DFT results

1. Mg3Ti3CdC2 (R3m): r2SCAN meta-GGA calculated density 4.03 g/cm^3, E_hull (compound itself excluded from the hull) 10 meV per atom, cohesive energy E_c 4.47 eV/atom, DOS at E_F 0.29 per eV per atom
2. K₂NaTlV₂O₆F₂ (P3̄m1): BEEF-vdW calculated density 3.56 g/cm^3
3. NbCd3 (Pm-3m): r2SCAN meta-GGA calculated density 9.17 g/cm^3, E_hull (compound itself excluded from the hull) 98 meV per atom, cohesive energy E_c 2.30 eV/atom, DOS at E_F 0.41 per eV per atom
4. Sr₂LaCu₄ (R3̄m): DFT (PBE) calculated density 4.99 g/cm^3, E_hull (compound itself excluded from the hull) 2 meV per atom, cohesive energy E_c 3.24 eV/atom, DOS at E_F 0.71 per eV per atom
5. alpha-thorium dicarbide: r2SCAN meta-GGA calculated density 9.05 g/cm^3, E_hull (compound itself excluded from the hull) -77 meV per atom, cohesive energy E_c 7.45 eV/atom, DOS at E_F 0.34 per eV per atom [measured: density = 8.96 g/cm³ (monoclinic), cohesive energy = 7.35 eV per atom (monoclinic, atomization energy from thermochemical data at 298 K)]
6. BaBiO₂I (P4/nmm): r²SCAN+rVV10 calculated density 7.03 g/cm^3, E_hull (compound itself excluded from the hull) 189 meV per atom, cohesive energy E_c 4.26 eV/atom
7. Th2UAl4 (Immm): r2SCAN meta-GGA calculated density 7.61 g/cm^3, E_hull (compound itself excluded from the hull) 185 meV per atom, cohesive energy E_c 4.77 eV/atom, DOS at E_F 0.62 per eV per atom
8. CaNi₄Zn₂ (P4₂/mnm): r2SCAN meta-GGA calculated density 6.93 g/cm^3, E_hull (compound itself excluded from the hull) 59 meV per atom, cohesive energy E_c 3.53 eV/atom, DOS at E_F 0.57 per eV per atom
9. Pt₄SiP₇ (R3): r2SCAN meta-GGA calculated density 8.97 g/cm^3, E_hull (compound itself excluded from the hull) 43 meV per atom, cohesive energy E_c 4.97 eV/atom, DOS at E_F 0.27 per eV per atom
10. C49 TiSi2 (Cmcm): DFT (PBE) calculated density 4.01 g/cm^3, E_hull (compound itself excluded from the hull) -50 meV per atom, cohesive energy E_c 5.36 eV/atom, DOS at E_F 0.26 per eV per atom [measured: density = 3.9 g/cm³ (C49)]
11. rock-salt scandium nitride: r2SCAN meta-GGA calculated density 4.30 g/cm^3, E_hull (compound itself excluded from the hull) -280 meV per atom, cohesive energy E_c 6.59 eV/atom [measured: density = 4.2 g/cm³, cohesive energy = 6.7 eV per atom (rock-salt)]
12. cesium magnesium bromide (CsMgBr₃) (P6₃/mmc): r²SCAN+rVV10 calculated density 4.14 g/cm^3, E_hull (compound itself excluded from the hull) -39 meV per atom, cohesive energy E_c 3.32 eV/atom